Computed values

SrMo₀.₅Fe₀.₅O₃ in Pm-3m, no. 221, random mixed crystal by r²SCAN+U → mean nearest-neighbour Mo–O distance 1.96 Å, mean nearest-neighbour Fe–O distance 2.02 Å
PZT 75/25 in P1, no. 1, point defect Hᵢ by HSE (remark: further charges may be stable) → (+1/-1) CTL above the VBM 3.32 eV, (+1/-1) CTL below the CBM 0.65 eV
natrotantite (Na₂Ta₄O₁₁), point defect V_Ta, Wyckoff site 6b, x = 0, y = 0, z = 0, growth conditions minimizing the defect formation energy by r²SCAN with HSE06 band edges → defect formation enthalpy with the Fermi energy at midgap 5.21 eV
cubic boron monoarsenide in F-43m, no. 216, C_As-Hᵢ associate by r²SCAN → E_bind (C_As⁻¹ + Hᵢ⁺¹ ⇌ (C_As–Hᵢ)⁰, positive if bound) 1.91 eV, E_bind (C_As⁻¹ + Hᵢ⁰ ⇌ (C_As–Hᵢ)⁻¹, positive if bound) 1.40 eV